Simulation summary

Calculations on γ-Ge3N4 with PET-MAD-S 1.6 (machine-learned potential) yield a volume of 9.9 Å³/atom. Calculations on a substitutional selenium impurity at the bismuth site in Bi2 F2 O1 Sr2 Ti2 in Fmmm, No. 69 (substituted fraction x = 1/8) with r2SCAN+D3(BJ)+SOC (remark: doubtful: the cells may differ in a second way, such as a distortion that only some of them made, so their differences needn't come from the stated change) yield a density of states within about 0.4 eV of the Fermi level of 0.296 states/eV per atom. With DFT-LDA, we obtain for Sb1 Ti3 in I4/mcm, No. 140 a density of states within about 0.4 eV of the Fermi level of 1.092 states/eV per atom. Calculations on the (10-10) surface of AuNiBi2 in P-3m1 (15.0 Å film) with HSEsol+SOC (remark: doubtful: it includes the strain energy of another functional's geometry) yield a surface energy of 0.63 J/m2.